DFT results

alpha-quartz silicon(IV) oxide (P3_221), B_Si-F_O pair, charge 0, C1 symmetry, local vibrational mode: the 3rd highest of 5, in a phonon gap
functional: RPBE at r2SCAN's lattice
remark: its lab check passed, but had no case like this
harmonic wavenumber: 906 cm-1

diamond cubic Si (Fd-3m), Sb on Si's site next to interstitial H, charge 0, C3v symmetry, local vibrational mode: the highest of 2, mainly a stretch of Si-H
functional: PBEsol at r2SCAN's lattice
harmonic wavenumber (64-site cell, one k-point): 1546 cm-1

Pt(111), with a quarter layer of O in fcc hollows (2×2), band of the symmetric Pt-O stretch of O bonded to three Pt (4 modes per cell), 1.1 nm² cell
functional: rev-vdW-DF2
remark: such values missed their lab check in r2SCAN+rVV10
harmonic wavenumber (intensity-weighted mean): 483 cm-1

otherwise clean GaN(10-10), band of the bend of GaH bonded to three N (mixed with the skeletal bend at NH bonded to three Ga; one mode per cell) at the reacting site before the step H* + H* → H2(g) (at two bonded surface atoms (Ga-H and N-H)), 1.3 nm² cell
functional: DFT-PBEsol
harmonic wavenumber: 615 cm-1

m-hafnium(IV) oxide, N_O-Sn_Hf pair, charge +4, at a 3-fold site of O, C1 symmetry, local vibrational mode: the highest of 2
functional: PBEsol at r2SCAN's lattice
remark: its lab check passed, but had no case like this
harmonic wavenumber: 1070 cm-1

Ge(001)-(2×1) surface terminated with hydrogen except at the reaction site, band of the rock of GeH3 bonded to Ge (2 modes per cell) at the reacting site before the step GeH3* → GeH* + H2(g) (at the two atoms of one dimer (Ge-GeH3 and Ge-H)), 2.6 nm² cell
functional: rev-vdW-DF2
harmonic wavenumber (intensity-weighted mean): 431 cm-1

beta-trisilicon tetranitride, O_i, charge +1, C1 symmetry, local vibrational mode: the only one, mainly a stretch of N-O
functional: HSE06 at r2SCAN's lattice
harmonic wavenumber: 1440 cm-1

Ru(0001) (clean), loss peak (mostly the umbrella of CH3 bonded to three Ru) in the infrared difference spectrum (after less before, reacting groups only, field normal to the surface, 20 cm-1 line width) of the step Me* + H* → CH4 (earlier: CH4 dissociates at a bond to H), 1.0 nm² cell
functional: r2SCAN+rVV10
remark: such values missed their lab check in r2SCAN+rVV10; the product may have lower forms
harmonic wavenumber: 1204 cm-1

4H-carborundum (P6_3mc), O_C-O_C pair, 4H polytype, charge 0, C1 symmetry, local vibrational mode: the highest of 2, mainly a stretch of Si-O
functional: HSE06 at r2SCAN's lattice
remark: may lie within the host's longitudinal optical band
harmonic wavenumber: 1007 cm-1

monoclinic zirconium(IV) oxide, C_O-H_i pair, charge -1, at a 4-fold site of O, C1 symmetry, local vibrational mode: the highest of 2, mainly a stretch of C-H
functional: PBEsol at r2SCAN's lattice
remark: the structure may be metastable in r2SCAN
harmonic wavenumber: 2831 cm-1

gaseous SnHF⁺, doublet, cation of: fluorohydridotin
functional: ωB97X-D3(BJ)
harmonic wavenumber (mode 1 of 3 in ascending order): 422 cm-1
harmonic wavenumber (mode 2 of 3 in ascending order): 698 cm-1
harmonic wavenumber (mode 3 of 3 in ascending order): 1447 cm-1

gaseous As4, name: tetraarsenic
functional: ωB97X-D3(BJ)
harmonic wavenumber (mode 1 of 6 in ascending order): 232 cm-1
harmonic wavenumber (mode 2 of 6 in ascending order): 232 cm-1
harmonic wavenumber (mode 3 of 6 in ascending order): 299 cm-1
harmonic wavenumber (mode 4 of 6 in ascending order): 299 cm-1
harmonic wavenumber (mode 5 of 6 in ascending order): 299 cm-1
harmonic wavenumber (mode 6 of 6 in ascending order): 402 cm-1